Task: estimate the r2SCAN result for Ga4AlP3As2 (space group Cm).
Answer: a-axis length 12.99 Å, cell parameter along the b axis 3.918 Å and c-axis lattice parameter 9.594 Å

Q: What does PBEsol give for Pb substituting for Sn (site 2 of 2) in SnF3 (space group Fm-3m) (1 in 8)?
A: The a-axis length is 8.726 Å, the average distance from the dopant site to its 6 nearest neighbors is 2.392 Å and the change in average atomic volume is 1.209 %.

Task: estimate the r2SCAN result for Nb substituting for Ge in Ga2Ge2O7 (space group C2/m) (1 in 6).
Answer: a-axis length 6.464 Å, cell parameter along the b axis 8.241 Å, c-axis lattice parameter 5.100 Å, average distance from the dopant site to its 4 nearest neighbors 1.865 Å and change in average atomic volume 5.069 %

Task: estimate the r2SCAN result for Ir3PtAl4 (space group P4/mmm).
Answer: a-axis length 2.921 Å, c-axis lattice parameter 12.85 Å, density ρ 13.32 g/cm^3, average distance from each atom to its closest neighbor 2.605 Å and shortest nearest-neighbor distance 2.588 Å